HSE06 run on AuSi2SrZn (space group I-4m2), (100) surface plane, 8.5 Å thick (remark: doubtful: it includes the strain energy of another functional's geometry) finished: surface energy σ = 0.95 J/m2
HSE12 run on HfN2W3 (space group P4mm) finished: stiffness matrix element C33 = 564.7 GPa, stiffness matrix element C44 = 153.3 GPa, polycrystalline Poisson's ratio ν (Hill average) = 0.269
HSEsol run on La2SbSe (space group R-3m), (11-20) surface plane, 8.9 Å thick finished: electron work function = 3.10 eV
vdW-DF2 run on CoGe2Ir (space group P4/mmm), (110) surface plane, 4.1 Å thick (remark: doubtful: it includes the strain energy of another functional's geometry) finished: surface energy σ = 0.04 J/m2
PET-OMat-S (machine-learned potential) run on Fe5MnNi6 (space group C2/m), (100) surface plane, 12.2 Å thick finished: surface energy σ = 2.14 J/m2
LDA run on Hf2Se3 (space group R-3), neutral H interstitial, 30-atom cell finished: density of states N(E) averaged over approximately EF ± 0.4 eV = 0.421 states/eV per atom
HSE06 run on Cu2LaO4Y (space group P-3m1), (11-20) surface plane, 5.5 Å thick finished: calculated band gap Eg = 3.09 eV
HISS+SOC run on GeI4Pb (space group C2/m), two-dimensional crystal, 2-layer slab finished: valence band maximum below the vacuum level = 6.69 eV